Au3Sn2Pb [R32] / DFT-HSE06 / E_f: -0.1 eV per atom
MgCN2 [R-3m], at 4 GPa / HSE06@PBE / theoretical Eg: 5.0 eV
ordered Cs0.5Rb1.5KAs [P3m1], at 2 GPa / HISS / theoretical minimum direct band gap: 1.137 eV
wurtzite InP [P63mc], +1.5% shear strain between [11-20] and [0001] / DFT-PBEsol / lowest q = 0 optical phonon frequency ν_opt (minus sign if imaginary): 50.20 cm-1
Zr2Co2FeNi [C2/m], on the lattice of Zr2Co2NiPd / DFT-r2SCAN (remark: without LO-TO splitting) / ω_max(Γ): 310 cm-1
ordered Cd0.75Zn0.25Te [R3m] / DFT-r2SCAN / orientationally averaged effective hole mass (harmonic average): 0.221 m0
actinium lutetium oxide (AcLu3O6) [Cm] / DFT-HSE06 / theoretical Eg: 4.8 eV
Mg2SSe [R-3m], -1% biaxial strain in the (0001) plane / evGW0@r2SCAN / theoretical Eg: 3.6 eV
La2LiO3H [Immm] / DFT-r2SCAN / E_f: -2.8 eV per atom
lead titanium oxide (PbTiO3) [P21/m], +1.5% biaxial strain in the (100) plane / DD-PBE0+SOC / theoretical Eg: 4.3 eV
ordered Mg0.5Cd0.5Al2O4 [F-43m] / mBEEF / electron effective mass: 0.37 m0
titanium selenide (Ti2Se) [P63/mmc], on the lattice of Zr2Se / HISS (remark: without LO-TO splitting) / ω_max(Γ): 249 cm-1
RbZnP [P-6m2] / DFT-r2SCAN / average lattice thermal conductivity at 300 K: 4.899 W/m-K / phonon thermal conductivity perpendicular to the c-axis at 300 K: 6.335 W/m-K / c-axis κ_lat at 300 K: 2.026 W/m-K / isotopically pure lattice thermal conductivity κ_pure at 300 K, averaged over x, y and z: 5.126 W/m-K
La2C [P4/mmm] / DFT-PBEsol / mass density: 6.390 g/cc / average nearest-neighbour interatomic distance: 2.620 Å / lattice constant a: 3.821 Å / cell parameter along the c axis: 5.159 Å / mean distance d_avg of the 6 nearest atoms from the C site: 2.661 Å
ordered AlAs0.75Sb0.25 [Pmm2], at 3 GPa / DFT-r2SCAN / maximum first-shell bond length around antimony: 2.607 Å / dilatation ΔV/V: -3.865 %
ordered Cd0.8Mg0.2S0.8Se0.2 [R3m] / TASK / theoretical minimum direct band gap: 2.378 eV
rock-salt BaO [Fm-3m], +3% shear strain between [001] and [110] / DFT-PBEsol / energy difference ΔE with respect to the unstrained lattice: 1.980 meV atom⁻¹ / τ_shear: 1.027 GPa
cubic V3Si, -3% uniaxial strain along [110], other dimensions held / MS-PBEl / N(E) within ~0.2 eV of EF: 1.386 states/eV per atom / energy difference ΔE with respect to the unstrained lattice: 9.284 meV atom⁻¹ / uniaxial tensile stress (negative in compression): -8.813 GPa
ordered In0.25Ga0.75As0.75Sb0.25 [Pm] / SCAN0 / volume: 25 Å3/atom
magnesium zinc oxide (Mg3Zn4O7) [R3m], +3% biaxial strain in the (0001) plane / r2SCAN+D3(BJ)-ATM / average high-frequency dielectric constant: 3.690 / direction-averaged n(0): 1.921
lanthanum carbide (La5C) [R-3m] / DFT-PBEsol / mass density: 6.434 g/cc / average nearest-neighbour interatomic distance: 3.051 Å / lattice constant a: 3.645 Å / cell parameter along the c axis: 47.55 Å / mean first-shell distance ⟨R⟩ for the La site: 3.538 Å
CsRbGa2O4 [I-4] / DFT-r2SCAN / electron effective mass: 0.36 m0
Kr [Pm-3n], at 6 GPa / HSE06+D3 / volume: 32 Å3/atom
copper sulfide (CuS) [P63mc], -1.2% biaxial strain in the (0001) plane / DFT-HSE06 / theoretical Eg: 0.0 eV